DFT results

orthorhombic AgBr₂Rb (Cmcm, No. 63); HSE; theoretical minimum direct energy gap: 3.25 eV